Simulation summary

* Zn$_{2}$Si$_{2}$AsP$_{3}$ [#5]: Boltzmann equation in r²SCAN fraction of the phonon thermal conductivity carried by interband tunneling at 300 K (r2SCAN BTE) 0.35 %, κ$_{ph}$ anisotropy ratio (max/min, 300 K, r2SCAN-BTE) 1.22, lowest directional κ$_{L}$ at 300 K (r2SCAN, phonon BTE) 20.58 W m-1 K-1, mean relative phonon linewidth at 300 K (BTE, r2SCAN) 0.71 %, Tr(κ$_{L}$)/3 at 300 K from DFT (r2SCAN) and the Boltzmann transport equation 23.13 W m-1 K-1, mean phonon thermal conductivity κ$_{ph}$ at 300 K and 20 nm grain size calculated with the r2SCAN functional 3 W m-1 K-1
* Hg$_{2}$AsO$_{3}$ [#162]: HSE computed minimum vertical gap between the valence and conduction bands 1.60 eV, computed E$_{gap}$ with SO coupling 1.44 eV
* YNi4Zn8 [I4/mmm]: r²SCAN density ρ 7.89 g/cm³, energy relative to competing phases 15 meV atom⁻¹, crystal binding energy relative to isolated atoms 2.96 eV atom⁻¹, N(E$_{F}$) 0.50 per eV per atom
* ReMoSi$_{2}$ [#187], (20$\bar{2}$3) slab: r²SCAN surface energy σ 2.58 J/m^2
* Al$_{3}$Ga$_{2}$Lu$_{3}$O$_{12}$ [#230]: r²SCAN, quasi-harmonic to first order direction-averaged linear expansion coefficient α$_{L}$(300 K) computed with the r2SCAN functional 7.0 ppm/°C, average linear thermal expansion coefficient from 300 to 1000 K calculated with r2SCAN 8.4 ppm/°C, Grüneisen γ (300 K, r²SCAN) 1.41, r2SCAN thermal pressure coefficient at 300 K 3.88 MPa/K
* TaTi$_{4}$S$_{5}$ [#187]: GGA-PBEsol mean atomic volume 14.4 Å^3/atom
* Ba2La2Nd2Mg3HfTa2O18 [P21/c]: HSE (remark: 4f levels left out) computed bandgap energy 5.74 eV
* Ge$_{4}$Si$_{5}$O$_{18}$ [#5]: r²SCAN bulk modulus K 41 GPa
* Mn$_{5}$MgO$_{7}$F [#160]: r²SCAN+U modulus of rigidity (G) 51 GPa, Young's modulus 136 GPa
* Zr$_{2}$Hf$_{2}$HgSr$_{3}$O$_{12}$ [#1], temperature: 300: Boltzmann equation in PET-MAD, on a structure that the potential relaxed and DFT didn't coherence (tunnelling) conductivity normalised to total κ$_{L}$ at 300 K (BTE, MLIP force constants) 31.21 %, fractional four-phonon scattering rate Γ$_{4}$/Γ$_{tot}$ of heat-carrying phonons at 300 K from the Boltzmann transport equation (BTE) using an ML interatomic potential 7.4 %, thermal-conductivity-weighted median phonon mean free path at 300 K from the BTE with a machine-learning interatomic potential 3.7 nm, lattice thermal conductivity κ$_{a}$ at 300 K (Boltzmann transport, ML potential) 1.95 W m-1 K-1, MLIP-BTE κ$_{l}$ ∥ b at 300 K 2.02 W m-1 K-1, c-axis lattice thermal conductivity at 300 K from the Boltzmann transport equation with a machine-learned potential 1.93 W m-1 K-1
* ReTeSe [#216]: r²SCAN+rVV10 bulk modulus K 86 GPa
* Y2Mo4O15 [P21/c], (100) surface: r²SCAN E$_{vac}$ − E$_{VBM}$ 8.42 eV